| Formula | System | Functional | Remark | Result |
|---|---|---|---|---|
| amorphous In-Ga-Zn-O (In:Ga:Zn = 1:1:4) | Zn atom (neighbours O at 1.88, 1.92, 1.97 and 2.10 Å; nearest metal Zn at 2.70 Å; 6.42 Å from the defect) at an O vacancy holding one H (charge 0; as H on metal; the missing O was bonded to 1 In and 2 Zn; nearest metals Zn at 1.6 Å, In at 2.1 Å, In at 2.5 Å, Ga at 3.0 Å and Zn at 3.0 Å) | r2SCAN | a learned potential made the glass; this form is never the stable one in HSE06 | s-projected atomic spin population (PAW sphere) 0.002 electrons; p-projected spin density integrated over the atomic PAW sphere 0.002 electrons; on-site d spin population (PAW sphere) 0.002 electrons |
| underdense amorphous InGaZnO4 of density 4.75 g/cm³ | O atom (neighbours Zn at 1.89 Å (which has 4 O), Zn at 1.99 Å (4 O), Zn at 2.01 Å (4 O), In at 2.21 Å (5 O); 3.47 Å from the defect) at an O vacancy holding one H (charge 0; as H on metal; the missing O was bonded to 3 In; nearest metals In at 1.8 Å, In at 2.0 Å, In at 2.2 Å, Zn at 3.1 Å and Zn at 3.3 Å) | r2SCAN | a learned potential made the glass; it may ionize in a larger cell; this form is never the stable one in HSE06 | s-projected atomic spin population (PAW sphere) 0.004 electrons; p-projected spin density integrated over the atomic PAW sphere 0.032 electrons |
| amorphous In-Ga-Zn oxide (In:Ga:Zn = 1:3:6) | Zn atom (neighbours O at 1.96, 2.01, 2.16 and 2.20 Å; H at 1.73 Å; nearest metal Ga at 3.09 Å; 1.73 Å from the defect) at an O vacancy with one H 2.3 Å away (charge 0; as H on metal; the missing O was bonded to 1 Ga and 2 Zn; the metals nearest to the vacant site are Ga at 1.7 Å, Zn at 1.8 Å, Zn at 2.2 Å, Zn at 2.6 Å and Ga at 3.2 Å) | r2SCAN | a learned potential made the glass; this form is never the stable one in HSE06 | s-projected atomic spin population (PAW sphere) 0.009 electrons; p-projected spin density integrated over the atomic PAW sphere 0.018 electrons; on-site d spin population (PAW sphere) 0.012 electrons |
| amorphous Ga-Zn mixed oxide with a molar Ga-to-Zn ratio of 1:1 | H atom (neighbours Ga at 1.63 Å (which has 3 O), Ga at 2.03 Å (3 O); nearest O at 2.85 and 2.93 Å) at an O vacancy holding one H (charge 0; as H on metal; the missing O was bonded to 3 Ga; nearest metals Ga at 1.9 Å, Ga at 2.0 Å, Ga at 2.4 Å, Zn at 2.9 Å and Zn at 3.4 Å) | HSE06 on r2SCAN geometries | a learned potential made the glass; it may ionize in a larger cell; this form is never the stable one in HSE06 | s-projected atomic spin population (PAW sphere) -0.010 electrons |
| amorphous In-Ga mixed oxide with a molar In-to-Ga ratio of 1:2 | In atom (neighbours O at 2.09, 2.11, 2.11, 2.15 and 2.31 Å; nearest metal Ga at 3.09 Å; 4.06 Å from the defect) at an O vacancy holding one H (charge 0; as H on metal; the missing O was bonded to 2 In and 2 Ga; nearest metals Ga at 1.7 Å, Ga at 2.3 Å, In at 2.4 Å, In at 2.6 Å and Ga at 3.6 Å) | HSE06 on r2SCAN geometries | a learned potential made the glass; it may ionize in a larger cell; this form is never the stable one in HSE06 | s-projected atomic spin population (PAW sphere) 0.004 electrons; p-projected spin density integrated over the atomic PAW sphere 0.002 electrons; on-site d spin population (PAW sphere) 0.001 electrons |
| amorphous In-Zn mixed oxide with a molar In-to-Zn ratio of 1:2 | H atom (neighbours Zn at 1.75 Å (which has 5 O), Zn at 1.77 Å (4 O); nearest O at 2.44 and 2.54 Å) at an O vacancy with one H 2.0 Å away (charge 0; as H on metal; the missing O was bonded to 2 In and 2 Zn; the metals nearest to the vacant site are Zn at 1.9 Å, In at 2.0 Å, In at 2.2 Å, Zn at 3.0 Å and Zn at 3.3 Å) | r2SCAN | a learned potential made the glass; it may ionize in a larger cell; this form is never the stable one in HSE06 | s-projected atomic spin population (PAW sphere) 0.035 electrons |
| amorphous In-Ga-Zn-O (In:Ga:Zn = 1:1:2) | Zn atom (neighbours O at 1.99, 2.03, 2.03 and 2.05 Å; H at 2.02 Å; nearest metal Zn at 2.87 Å; 2.02 Å from the defect) at an O vacancy holding one H (charge 0; as H on metal; the missing O was bonded to 1 In, 1 Ga and 2 Zn; nearest metals In at 1.6 Å, Zn at 2.3 Å, Zn at 2.4 Å, Ga at 2.4 Å and Ga at 3.5 Å) | r2SCAN | a learned potential made the glass; this form is never the stable one in HSE06 | s-projected atomic spin population (PAW sphere) 0.003 electrons; p-projected spin density integrated over the atomic PAW sphere 0.003 electrons; on-site d spin population (PAW sphere) 0.006 electrons |
| amorphous In-Ga-Zn-O (In:Ga:Zn = 1:2:1) | In atom (neighbours O at 2.09, 2.15, 2.21 and 2.32 Å; nearest metal Zn at 2.86 Å; 1.78 Å from the defect) with the most spin in its sphere at an O vacancy with one H 3.4 Å away (charge 0; as H on metal; the missing O was bonded to 1 In, 2 Ga and 1 Zn; the metals nearest to the vacant site are In at 1.8 Å, Zn at 2.0 Å, Ga at 2.5 Å, Ga at 3.2 Å and Ga at 3.3 Å) | r2SCAN | a learned potential made the glass; this form is never the stable one in HSE06 | s-projected atomic spin population (PAW sphere) 0.161 electrons; p-projected spin density integrated over the atomic PAW sphere 0.106 electrons; on-site d spin population (PAW sphere) 0.001 electrons |
| amorphous In-Ga-Zn-O (In:Ga:Zn = 3:1:1) | In atom (neighbours O at 2.09, 2.09, 2.16 and 2.24 Å; H at 2.23 Å; nearest metal Ga at 2.83 Å; 2.1 Å from the defect) at an O vacancy with one H 3.0 Å away (charge 0; as H on metal; the missing O was bonded to 2 In, 1 Ga and 1 Zn; the metals nearest to the vacant site are In at 2.0 Å, In at 2.1 Å, In at 2.5 Å, Zn at 2.6 Å and Ga at 3.2 Å) | LAK on r2SCAN geometries | a learned potential made the glass; this form is never the stable one in HSE06 | s-projected atomic spin population (PAW sphere) 0.045 electrons; p-projected spin density integrated over the atomic PAW sphere 0.038 electrons; on-site d spin population (PAW sphere) 0.008 electrons |
| amorphous In-Ga mixed oxide with a molar In-to-Ga ratio of 1:1 | O atom (neighbours Ga at 1.92 Å (which has 5 O), Ga at 1.99 Å (6 O), Ga at 2.11 Å (5 O), In at 2.30 Å (4 O); 3.49 Å from the defect) at an O vacancy holding one H (charge 0; as H on metal; the missing O was bonded to 1 In and 2 Ga; nearest metals Ga at 2.0 Å, Ga at 2.3 Å, In at 2.4 Å, In at 2.7 Å and In at 3.5 Å) | LAK on r2SCAN geometries | a learned potential made the glass; this form is never the stable one in HSE06 | s-projected atomic spin population (PAW sphere) 0.005 electrons; p-projected spin density integrated over the atomic PAW sphere 0.064 electrons |
| amorphous In-Zn mixed oxide with a molar In-to-Zn ratio of 5:1 | In atom (neighbours O at 2.03, 2.08, 2.10, 2.13 and 2.23 Å; nearest metal In at 3.26 Å; 2.76 Å from the defect) at interstitial H (charge 0; as H on metal; nearest metals Zn at 1.8 Å, In at 2.2 Å, In at 2.8 Å, In at 3.0 Å and Zn at 3.1 Å) | HSE06 on r2SCAN geometries | a learned potential made the glass; the structure isn't a minimum in HSE06; this form is never the stable one in HSE06 | s-projected atomic spin population (PAW sphere) -0.002 electrons; p-projected spin density integrated over the atomic PAW sphere -0.002 electrons; on-site d spin population (PAW sphere) 0.001 electrons |
| amorphous In-Ga-Zn-O (In:Ga:Zn = 2:3:1) | In atom (neighbours O at 2.05, 2.09, 2.13, 2.15 and 2.16 Å; nearest metal Zn at 3.03 Å; 2.49 Å from the defect) at an O vacancy holding one H (charge 0; as H on metal; the missing O was bonded to 1 In and 2 Ga; nearest metals Ga at 1.8 Å, Ga at 2.0 Å, In at 2.5 Å, In at 2.6 Å and Ga at 3.5 Å) | LAK on r2SCAN geometries | a learned potential made the glass; it may ionize in a larger cell; this form is never the stable one in HSE06 | s-projected atomic spin population (PAW sphere) 0.004 electrons; p-projected spin density integrated over the atomic PAW sphere 0.000 electrons; on-site d spin population (PAW sphere) 0.000 electrons |
| amorphous In-Ga-Zn-O (In:Ga:Zn = 1:4:1) | Ga atom (neighbours O at 1.87, 1.90 and 1.90 Å; nearest metal Ga at 3.03 Å; 1.72 Å from the defect) with the most spin in its sphere at an O vacancy with one H 2.3 Å away (charge 0; as H on metal; the missing O was bonded to 1 In and 2 Ga; the metals nearest to the vacant site are Ga at 1.7 Å, Ga at 2.0 Å, In at 2.2 Å, Zn at 3.1 Å and Ga at 3.2 Å) | r2SCAN | a learned potential made the glass; this form is never the stable one in HSE06 | s-projected atomic spin population (PAW sphere) 0.154 electrons; p-projected spin density integrated over the atomic PAW sphere 0.121 electrons; on-site d spin population (PAW sphere) 0.005 electrons |
| amorphous In-Ga-Zn-O (In:Ga:Zn = 5:1:6) | In atom (neighbours O at 2.13, 2.14, 2.16, 2.19, 2.31 and 2.35 Å; nearest metal Zn at 3.00 Å; 5.01 Å from the defect) at an O vacancy holding one H (charge 0; as H on metal; the missing O was bonded to 2 In and 2 Zn; nearest metals In at 1.7 Å, In at 2.1 Å, Zn at 2.5 Å, Zn at 2.7 Å and Zn at 2.9 Å) | HSE06 on r2SCAN geometries | a learned potential made the glass; it may ionize in a larger cell; this form is never the stable one in HSE06 | s-projected atomic spin population (PAW sphere) 0.002 electrons; p-projected spin density integrated over the atomic PAW sphere 0.001 electrons; on-site d spin population (PAW sphere) 0.001 electrons |
| amorphous Ga-Zn mixed oxide with a molar Ga-to-Zn ratio of 5:1 | O atom (neighbours Ga at 1.87 Å (which has 4 O), Ga at 1.95 Å (5 O), Ga at 2.00 Å (4 O); 1.79 Å from the defect) at an O vacancy with one H 2.9 Å away (charge 0; as H on metal; the missing O was bonded to 3 Ga; the metals nearest to the vacant site are Ga at 1.7 Å, Ga at 1.8 Å, Ga at 2.2 Å, Ga at 3.4 Å and Ga at 3.4 Å) | r2SCAN | a learned potential made the glass; this form is never the stable one in HSE06 | s-projected atomic spin population (PAW sphere) 0.008 electrons; p-projected spin density integrated over the atomic PAW sphere 0.066 electrons |
| amorphous In-Ga-Zn-O (In:Ga:Zn = 1:3:2) | In atom (neighbours O at 2.09, 2.09, 2.15, 2.20 and 2.24 Å; nearest metal In at 3.26 Å; 4.94 Å from the defect) at an O vacancy holding one H (charge 0; as H on metal; the missing O was bonded to 1 In and 2 Ga; nearest metals Ga at 1.8 Å, Ga at 2.0 Å, In at 2.4 Å, Zn at 3.3 Å and In at 3.6 Å) | HSE06 on r2SCAN geometries | a learned potential made the glass; this form is never the stable one in HSE06 | s-projected atomic spin population (PAW sphere) 0.004 electrons; p-projected spin density integrated over the atomic PAW sphere 0.000 electrons; on-site d spin population (PAW sphere) 0.001 electrons |
| amorphous In-Ga-Zn-O (In:Ga:Zn = 3:1:2) | O atom (neighbours Ga at 1.88 Å (which has 3 O), Ga at 1.90 Å (4 O), Ga at 1.95 Å (4 O); 2.96 Å from the defect) at an O vacancy with one H 2.2 Å away (charge 0; as H on metal; the missing O was bonded to 2 In and 1 Ga; the metals nearest to the vacant site are Ga at 1.7 Å, In at 2.0 Å, In at 2.4 Å, Ga at 3.4 Å and Zn at 3.5 Å) | LAK on r2SCAN geometries | a learned potential made the glass; this form is never the stable one in HSE06 | s-projected atomic spin population (PAW sphere) 0.005 electrons; p-projected spin density integrated over the atomic PAW sphere 0.045 electrons |
| amorphous In-Ga-Zn-O (In:Ga:Zn = 2:1:2) | Ga atom (neighbours O at 1.84, 1.90, 1.93 and 1.98 Å; H at 1.89 Å; nearest metal Zn at 2.89 Å; 1.89 Å from the defect) at an O vacancy holding one H (charge 0; as H on metal; the missing O was bonded to 2 In and 1 Ga; nearest metals Ga at 1.6 Å, In at 1.7 Å, Ga at 3.3 Å, In at 3.4 Å and Zn at 3.5 Å) | LAK on r2SCAN geometries | a learned potential made the glass; it may ionize in a larger cell; this form is never the stable one in HSE06 | s-projected atomic spin population (PAW sphere) 0.002 electrons; p-projected spin density integrated over the atomic PAW sphere 0.006 electrons; on-site d spin population (PAW sphere) 0.004 electrons |